| Compound | Space group | Case | Theory | Remark | Result |
|---|---|---|---|---|---|
| Na2Au2PbGe | Cm, No. 8 | - | PBE+D3(BJ) | - | average DOS within approximately ±0.2 eV of the Fermi level 0.279 states/eV per atom |
| La2Co3Cu3 | Pmmm, No. 47 | biaxial ε∥ = +2.4%, (001) plane | revPBE | doubtful | average DOS within approximately ±0.2 eV of the Fermi level 0.673 states/eV per atom |
| MnCo | P-6m2, No. 187 | +3% strain along [0001], no Poisson relaxation | LDA (VWN) | - | average DOS within approximately ±0.2 eV of the Fermi level 1.395 states/eV per atom; avg. Fermi velocity vF 3.095 10⁵ m/s |
| Cd3MgTe4 | Cmmm, No. 65 | - | r2SCAN+D4 | - | average DOS within approximately ±0.2 eV of the Fermi level 0.234 states/eV per atom |
| HfTaSi2 | Pmmm | - | PBE | - | average DOS within approximately ±0.2 eV of the Fermi level 0.511 states/eV per atom |
| CsCl-type HfRu | - | - | r2SCAN | - | average DOS within approximately ±0.2 eV of the Fermi level 0.196 states/eV per atom; avg. Fermi velocity vF 7.770 10⁵ m/s |
| CoNiAl2 | Pmm2, No. 25 | -0.5% uniaxial strain parallel to [001] | PBE | - | average DOS within approximately ±0.2 eV of the Fermi level 0.611 states/eV per atom; avg. Fermi velocity vF 3.166 10⁵ m/s; E(ε) − E(0) 0.161 meV atom⁻¹; axial stress under uniaxial loading (tensile positive) -0.942 GPa |
| MnFeAlAs | P2_1, No. 4 | +1% uniaxial strain parallel to [100] | LDA | - | average DOS within approximately ±0.2 eV of the Fermi level 0.826 states/eV per atom; spin polarization ratio near the Fermi energy -33.42 %; maximum site-projected spin moment 1.824 μ_B |
| SiC | I-4m2 | +1% biaxial strain in the (001) plane | PBEsol | - | average DOS within approximately ±0.2 eV of the Fermi level 0.233 states/eV per atom; mean in-plane stress σ∥ (positive = tensile) 2.422 GPa |
| SnCuO2 | P4mm, No. 99 | - | LDA | - | average DOS within approximately ±0.2 eV of the Fermi level 0.464 states/eV per atom; avg. Fermi velocity vF 3.113 10⁵ m/s |
| Ta2TiSi6 | C222, No. 21 | - | LAK | - | average DOS within approximately ±0.2 eV of the Fermi level 0.213 states/eV per atom |
| Bi2TiAlO6 | P4/mmm | - | PBE | - | average DOS within approximately ±0.2 eV of the Fermi level 0.310 states/eV per atom |
| MnTe | P6_3/mmc, No. 194 | ε_biax = +2% in the (0001) plane, all other strains zero | PBEsol | doubtful | average DOS within approximately ±0.2 eV of the Fermi level 0.347 states/eV per atom |
| PbZnSeTe | Fmmm, No. 69 | at p = 2 GPa | revPBE | - | average DOS within approximately ±0.2 eV of the Fermi level 0.513 states/eV per atom |
| Ru3Ir | Pmm2 | +1.5% biaxial strain in the (010) plane | PBEsol | - | average DOS within approximately ±0.2 eV of the Fermi level 0.803 states/eV per atom; avg. Fermi velocity vF 5.814 10⁵ m/s; E(ε) − E(0) 13.60 meV atom⁻¹; mean in-plane stress σ∥ (positive = tensile) 10.43 GPa |
| TaSiC2 | R3m, No. 160 | - | rVV10 | - | average DOS within approximately ±0.2 eV of the Fermi level 0.386 states/eV per atom; avg. Fermi velocity vF 3.668 10⁵ m/s |